First-principles data

| crystal | case | theory | remark | EB for H relative to H_i 5.4 Å into a-SiO2 (EF at Si0.5Ge0.5 VBM, EB > 0 bound) [eV] | H binding energy (positive if bound) relative to interstitial H 5.4 Å into amorphous SiO2, Fermi level at mid-gap of Si0.5Ge0.5 [eV] | H binding energy (positive if bound) relative to interstitial H 5.4 Å into amorphous SiO2, Fermi level at the CBM of Si0.5Ge0.5 [eV] |
|---|---|---|---|---|---|---|
| Si dangling bond (backed by three O) with added H near the interface of SiO2 on Si0.5Ge0.5(001) strained to Si | distance from interface 2 into the amorphous SiO2: 3.2 Å | r2SCAN | one site in one model; a lower structure may be missing; the same calculation in HSE06 missed its lab check | 3.44 | 3.62 | 3.42 |